Computed values

| Crystal | Case | Method | Remark | Reaction barrier referenced to the separately adsorbed reactants [eV] |
|---|---|---|---|---|
| reaction of adsorbed IrCl(CO)3 with adsorbed Zn to give adsorbed Ir(CO)3 and adsorbed ZnCl on Ir(111) pre-covered with 15.5 Zn atoms per nm² | supercell area of 1.03 nm² | RPBE//rev-vdW-DF2 | it may split as it lands; the barrier may be too low, as DFT didn't follow the whole path; DFT didn't follow the whole path; the top lies below the separated reactants or products | -0.64 |
| surface reaction CHCHCCH(ads) + O(ads) → CHCCHC(ads) + OH(ads) on Rh(100) | - | optB88-vdW//rev-vdW-DF2 | the same calculation in rev-vdW-DF2 missed its lab check | 1.24 |
| reaction MoCp2Cl2* + B* → MoCp2Cl* + BCl* on Mo(110) precovered with 24.0 B per nm² | supercell area of 1.75 nm² | r²SCAN+rVV10//rev-vdW-DF2 | the same calculation in rev-vdW-DF2 missed its lab check on clean surfaces' barriers; the search may have missed a lower arrangement of the layer; the path may rise further; only an estimate, as no saddle converged | 1.16 |